Calculated properties

brannerite-type cadmium metavanadate
functional: r2SCAN+rVV10
ρ_calc: 4.89 g/cm^3
decomposition energy ΔE_d (compound minus competing phases): -25 meV/atom
cohesion energy: 5.49 eV atom⁻¹
experiment: density = 4280 kg/m³, or 4.28 g/cm³

Ta₃Nb₃Sn₂ (space group R-3)
functional: GGA-PBE
ρ_calc: 11.68 g/cm^3
DOS at the Fermi level: 1.48 per eV per atom

spinel trinickel tetraselenide
functional: r²SCAN
ρ_calc: 6.64 g/cm^3
decomposition energy ΔE_d (compound minus competing phases): -28 meV/atom
cohesion energy: 3.81 eV atom⁻¹
DOS at the Fermi level: 0.51 per eV per atom
experiment: density = 6.65 g/cm³ (trüstedtite)

Nd₂Rh₃Ge₅ (space group Ibam)
functional: GGA-PBE
ρ_calc: 8.53 g/cm^3
decomposition energy ΔE_d (compound minus competing phases): -21 meV/atom
DOS at the Fermi level: 0.55 per eV per atom

AlHSe (space group P-6m2)
functional: r2SCAN+rVV10
ρ_calc: 3.33 g/cm^3
decomposition energy ΔE_d (compound minus competing phases): 195 meV/atom
cohesion energy: 3.32 eV atom⁻¹

nickel tantalate (space group Immm)
functional: GGA-PBE
ρ_calc: 7.82 g/cm^3
decomposition energy ΔE_d (compound minus competing phases): 100 meV/atom
cohesion energy: 6.71 eV atom⁻¹

HfRuSi (space group P-62m)
functional: GGA-PBE
ρ_calc: 10.81 g/cm^3
decomposition energy ΔE_d (compound minus competing phases): 10 meV/atom
cohesion energy: 6.83 eV atom⁻¹
DOS at the Fermi level: 0.42 per eV per atom

plutonium tetrafluoride (space group Ccc2)
functional: r²SCAN
ρ_calc: 8.10 g/cm^3
decomposition energy ΔE_d (compound minus competing phases): -147 meV/atom
cohesion energy: 5.25 eV atom⁻¹
experiment: PuF4 (monoclinic, ZrF4 type, C2/c): density = 7 g/cm³